Computed values

r2SCAN+rVV10 gives BaAg2Se2 (Pnma) a formation energy of -1.05 eV per atom.

r2SCAN+rVV10 gives Tl2CdSnCl6 (R-3) a formation energy of -1.26 eV per atom.

r2SCAN meta-GGA gives Hf3S (Cmcm) a formation energy of -0.78 eV per atom.

r2SCAN+U predicts that Li5Fe2(CO3)2(PO4)2 (P1) has a formation energy of -2.18 eV per atom.

r2SCAN+U gives Cs2SrPuCl6 (Pmmn) a formation energy of -2.44 eV per atom.

r2SCAN+rVV10 gives hydrodresserite (BaAl2(CO3)2(OH)4·3H2O) a formation energy of -1.80 eV per atom.

r2SCAN meta-GGA gives Hf5MoIn2 (I4/mmm) a formation energy of -0.14 eV per atom.

r2SCAN meta-GGA gives Er2FeC4 (Ibam) a formation energy of -0.39 eV per atom.

r2SCAN+U+rVV10 predicts that Rb2MoI2Cl4 (I4/mmm) has a formation energy of -1.43 eV per atom.

r2SCAN meta-GGA gives Fe5Ni2Ir (I4/mmm) a formation energy of -0.07 eV per atom.

r2SCAN meta-GGA gives NbCr3Ga2C2 (P3m1) a formation energy of -0.21 eV per atom.

r2SCAN meta-GGA predicts that Zr12TiAl3 (P4/mmm) has a formation energy of -0.20 eV per atom.

r2SCAN meta-GGA gives Zr2Ni3Si5 (Ibam) a formation energy of -0.69 eV per atom.

r2SCAN meta-GGA predicts that Ca2Ag3InAl4 (P-4m2) has a formation energy of -0.27 eV per atom.

r2SCAN meta-GGA gives Pd4Au3Ge (I4/mmm) a formation energy of -0.20 eV per atom.

r2SCAN meta-GGA predicts that V7S8 (C2) has a formation energy of -1.29 eV per atom.

r2SCAN+rVV10 gives C16H10CdCl2N10S2 (P-1) a formation energy of 0.03 eV per atom.

r2SCAN+rVV10 gives SrNdAgSe2S (Cmcm) a formation energy of -1.80 eV per atom.

r2SCAN+U+rVV10 predicts that K3AgCu2Br8 (P-3m1) has a formation energy of -1.04 eV per atom.

r2SCAN+rVV10 predicts that Na5InBr6 (C2/m) has a formation energy of -1.59 eV per atom.

r2SCAN meta-GGA predicts that Sr6AuZn (I4/mmm) has a formation energy of -0.23 eV per atom.

r2SCAN meta-GGA gives type-I clathrate Ge19P4Br4 a formation energy of -0.21 eV per atom.

r2SCAN meta-GGA gives CaGa2Si2 (P-3m1) a formation energy of -0.26 eV per atom.

r2SCAN meta-GGA gives Zr4Co3Ga16 (P4/mmm) a formation energy of -0.41 eV per atom.